H-terminated Si0.75Ge0.25(001)-(2×1) apart from the reaction site, pseudomorphically strained to Si (−1.0%), reaction B2H6(g) → BH3* + BH3(g) (dissociative adsorption) at the two atoms of one dimer (bare Si and bare Si), 2.36 nm² cell; rev-vdW-DF2//r2SCAN+rVV10 (remark: not checked against measurements; one random arrangement of the alloy); adsorption energy before reaction (negative if bound) -0.29 eV; reaction energy (from the separated reactants to the separated products) 0.02 eV